{"formula": "AlTe (aluminum monotelluride)", "sg": "Fmm2", "xc": "r2SCAN+rVV10 shifted to the HSE06 gap", "refractive index at 589 nm (along a)": 3.10, "refractive index at 589 nm (along b)": 2.88, "refractive index at 589 nm (along c)": 3.06}
{"formula": "InPb2NaCl8", "sg": "P2/m", "xc": "r2SCAN+rVV10 shifted to the HSE06 gap", "refractive index at 589 nm (at 40° from c)": 1.96, "refractive index at 589 nm (at 40° from a)": 1.98, "refractive index at 589 nm (along b)": 1.98}
{"formula": "AgRbH2", "sg": "I-42d", "xc": "r2SCAN shifted to the HSE06 gap", "refractive index at 589 nm (across c)": 2.18, "refractive index at 589 nm (along c)": 2.17}
{"formula": "Ti2CrO5", "sg": "P-1", "xc": "r2SCAN+U shifted to the HSE06 gap", "refractive index at 589 nm (at 47° from b)": 2.36, "refractive index at 589 nm (at 25° from c)": 2.44, "refractive index at 589 nm (at 10° from a)": 2.66}